Calculated properties

With rev-vdW-DF2, we obtain for monoclinic ordered GeSe0.75S0.25 (Pm) a cell volume per atom of 22.8 A^3/atom. Calculations on rhombohedral PbCdTe2 (R-3m) with MACE-MPA-0 (machine-learned potential) yield a cell volume per atom of 31.9 A^3/atom.